PBEsol predicts that a single Pt atom adsorbed at a close-packed step of Al(100) (remark: the same calculation in r2SCAN+rVV10 missed its lab check on metal adatoms) has an adsorption energy at the step's foot, from the free atom (negative if bound) of -7.911 eV. HSE06 predicts that the near-interfacial Au_Si defect with H incorporated in SiO₂-on-Si(001) (3.6 Å deep in Si, measured from interface 1) (remark: one site in one model; this method missed its lab check) has an isotropic Si-29 hyperfine coupling of the atom with the most spin (charge state +1) of -118.2 MHz. HSE06 on r2SCAN geometries gives a Zn atom (bonded to 4 O; 3.31 Å from the defect) at an O vacancy (charge 0; the missing O was bonded to 1 In and 2 Ga; nearest metals Ga at 1.8 Å, In at 1.8 Å, Ga at 2.8 Å, Ga at 3.3 Å and Zn at 3.3 Å) in amorphous In-Ga-Zn oxide (In:Ga:Zn = 1:3:2) (remark: such values missed their lab check; a learned potential made the glass) a quadrupole coupling C_Q of ⁶⁷Zn of 22.9 MHz. r2SCAN gives an ordered alloy formed by replacing 1 out of every 16 Ru atoms with Rh in Ru (ruthenium) [P6₃/mmc] (Ru₁₅Rh (P6̄m2), uncharged cell, stretched in the [0001] direction with all other strains free to relax) a transverse strain (along [2-1-10], at 1% tensile strain) of -0.2 %, a transverse strain (along [2-1-10], at 2.5% tensile strain) of -0.5 %, a transverse strain (along [2-1-10], at 5% tensile strain) of -1.0 %, a transverse strain (along [2-1-10], at 7.5% tensile strain) of -1.3 %, a transverse strain (along [2-1-10], at 8.8% tensile strain) of -1.5 % and a transverse strain (along [2-1-10], at 10% tensile strain) of -1.8 %. PBE0-D3(BJ)/SMD//B3LYP-D4 gives the splitting of the Si–Si bond of the SiGe model cluster Si(OH)₃-Si(SiH₃)₂GeH₃ on reaction with the F⁻ anion under aqueous conditions (plus 3 explicit H2O, etchant conc. 1 M, proceeding associatively) (remark: this method missed its lab check; the change with temperature is unreliable) a log10 of the Eyring rate per bond in s⁻¹ (80 °C, 1 mol/L of etchant) of 4.5. r2SCAN + Kubo-Greenwood on PBEsol geometries gives randomly distributed W_Al substitutional defects in Al₃Sc (scandium trialuminide) [Pm3̄m] (mean over directions with stationary atoms, defect-to-lattice-site ratio 2.9:100, or 4% of the aluminum positions) a residual resistivity of 61.1 μΩ cm and a residual resistivity per defect concentration of 21 μΩ cm per % of sites. r2SCAN predicts that an O atom (bonded to 4 In; to 3 In without the defect; 2.68 Å from the defect) at interstitial H (charge -1; as a hydroxyl; nearest metals In at 2.5 Å, In at 2.6 Å, In at 2.8 Å, In at 2.8 Å and In at 3.0 Å) in In₂O₃ in the amorphous state (remark: such values missed their lab check; a learned potential made the glass; it may ionize in a larger cell; metals trap two of the electrons, and in HSE06 such forms are almost never as stable as charge +1; includes a lasting rearrangement of the glass) has a quadrupole coupling C_Q of ¹⁷O of 2.19 MHz and a field-gradient asymmetry η of 0.61. HSE06 on r2SCAN geometries predicts that an O atom (bonded to 3 In; to 2 In and 1 Ga without the defect; 2.27 Å from the defect) at an O vacancy (charge 0; the missing O was bonded to 2 In and 2 Ga; nearest metals Ga at 1.7 Å, Ga at 1.8 Å, In at 2.0 Å, In at 2.4 Å and In at 3.5 Å) in amorphous multicomponent oxide with In, Ga and Zn cations in a mole ratio of 3:2:1 (remark: such values missed their lab check; a learned potential made the glass; includes a lasting rearrangement of the glass) has a quadrupole coupling C_Q of ¹⁷O of 5.76 MHz. r2SCAN predicts that Cl diffusion along the Σ27 (115)[1-10] symmetric tilt grain boundary in fcc Cu (remark: this method missed its lab check) has a migration barrier of the pair of substitutional Cl and a vacancy on Cu sites (along [1-10]) of 0.74 eV, a migration barrier of the pair of substitutional Cl and a vacancy on Cu sites (along [55-2]) of 1.06 eV, a migration barrier of the Cl interstitial or interstitialcy (along [1-10]) of 0.43 eV and a migration barrier of the Cl interstitial or interstitialcy (along [55-2]) of 1.44 eV. HSE06 gives B on Si's site next to Sn on Si's site in α-quartz SiO2 [P3221] (in its lowest form at each charge) (remark: the supercell may bias an open shell's anisotropy; not checked against measurements) a lowest principal value of the elastic dipole (positive if it expands the crystal) (charge 0) of -5.1 eV, a middle principal value of the elastic dipole (positive if it expands the crystal) (charge 0) of 1.5 eV and a highest principal value of the elastic dipole (positive if it expands the crystal) (charge 0) of 2.6 eV. RPBE//rev-vdW-DF2 gives the cyclo-C(CH₂CH₃)(O)CHCCCH adsorption structure on Ir(100) (remark: the same calculation in rev-vdW-DF2 missed its lab check) a formation energy (against CH4(g), H2O(g) and H2(g)) of 9.16 eV. rev-vdW-DF2//r2SCAN+rVV10 gives the etch step (*C)2(*CH)CH + CH3(g) → (*C)2(*CH)C• + CH4(g) (CH3• taking H) on diamond(100)-(2×1):H, one H per dimer carbon atom (periodic slab with a lateral area of 1.01 nm²) (remark: r2SCAN+rVV10 missed its lab check on barriers; semilocal DFT tends to lower or remove radicals' barriers) an activation barrier (from the adsorbed state) of 0.30 eV, a transition-state energy (relative to the separated reactants) of 0.18 eV and a reverse barrier (from the adsorbed products) of 0.46 eV. rev-vdW-DF2 predicts that an ordered monolayer of the silanetriol C12H25F3O3Si (O-H* + R-Si(OH)3 → O-Si(OH)2R* + H2O, R = 12,12,12-trifluorododecyl) on fully OH-capped 4H-SiC(0001) surface, one OH per topmost Si (3.49 molecules per square nanometre, with 2 in the computational cell) (remark: on the hexagonally stacked one of this polytype's two terraces; the silanes aren't cross-linked) has a number of gauche bonds in the tails of 0 per cell, a mean number of bonds to the surface of 1 per molecule and a mean bond length from the molecule's Si to the surface's O of 1.67 Å. r2SCAN+rVV10 gives SiMe3(NMe2) adsorbed on GaAs(100)-(2×2), ending in As dimers with one H each (coverage 0.78 per nm², reacted: SiC5H16N (with H from the surface, unbound)) (remark: not checked against measurements; other products may be lower) a reactive adsorption energy from the gas (negative if exothermic) of -0.79 eV. r2SCAN on r2SCAN+rVV10 geometries gives an isolated slab with 6 metal-atom layers built from bulk P21/c Hf₀.₅Zr₀.₅O₂ in the (1̄11) orientation (Hf and Zr in alternate planes, with 2 H2O taken up on each face, doped with 1 Ge for Hf per 44 Å² cell, dopants in the outermost cation layer at the face with the higher vacuum level before doping) (remark: not checked against measurements; includes a lasting rearrangement of the host) a solution energy (taking up rutile GeO2 and giving off monoclinic HfO2) of 0.466 eV per Ge. PBE0-D3(BJ)/SMD//B3LYP-D4 predicts that the aqueous oxidation of the Si-H bond of Si(OSiH3)2(SiH3)-H (a cluster model of silicon's native oxide) by H2O2 with HCl (3 further explicit waters, etchant at 1 mol/L, its parts already together, one-step oxidation) (remark: this method missed its lab check; the change with temperature is unreliable; another saddle is lower in this method) has a log10 of the Eyring rate per bond in s⁻¹ (80 °C, 1 mol/L of preassociated etchant) of -5.9.